DFT results

At the r²SCAN level, the (211) surface of Co4N (Pm-3m) shows a surface energy per unit area of 2.08 J m-2.

According to r2SCAN+rVV10, a (3 1 0)-oriented surface of Cd2HgS2Se (Cmc21, orthorhombic) has a surface energy per unit area of 0.42 J m-2.

According to r²SCAN, the (411) surface of Pb3GeO4 (I-43m) (another cut) (remark: perhaps lowered by a distortion) has a surface energy per unit area of 0.11 J m-2.

According to r²SCAN, a (1 1 1)-oriented surface of half-Heusler BiNiZr (non-spin-polarized) has a surface energy per unit area of 0.92 J m-2.

According to r²SCAN, a (01-12)-oriented surface of Bi4CuIr7Se8SnTe3 (R3, rhombohedral) has a surface energy per unit area of 0.81 J m-2.

At the r²SCAN level, a (1 0 1)-oriented surface of AgGaMg (Pnma, orthorhombic) (remark: perhaps lowered by a distortion) shows a surface energy per unit area of 0.93 J m-2.

At the r²SCAN level, a (3 1 0)-oriented surface of AuLa5Te4 (I4/m, tetragonal) shows a surface energy per unit area of 0.52 J m-2.

At the r2SCAN+rVV10 level, a (3 1 1)-oriented surface of TeTl (Fm-3m, cubic) shows a surface energy per unit area of 0.43 J m-2.

At the r2SCAN+rVV10 level, a (2 1 1)-oriented surface of Ba4Bi2Pt (I-42d, tetragonal) (remark: perhaps lowered by a distortion) shows a surface energy per unit area of 0.55 J m-2.

According to r2SCAN+rVV10, a (1 0 -1)-oriented surface of Be4MgS5 (P21, monoclinic) has a surface energy per unit area of 0.71 J m-2.

According to r2SCAN+rVV10, a (0 0 1)-oriented surface of AlNi5Te2 (I4/mmm, tetragonal) has a surface energy per unit area of 0.22 J m-2.

At the r2SCAN+D4 level, the (001) surface of CdSb2Se2S2 (Pnma) shows a surface energy per unit area of 0.28 J m-2.